At the r²SCAN level, SeSi5Zr4 in Cmcm, No. 63 shows a shear modulus of 88 GPa and a Young's modulus of 215 GPa.
At the r²SCAN level, CaN2W in P-6m2, No. 187 shows an energy of formation of -1.07 eV per atom.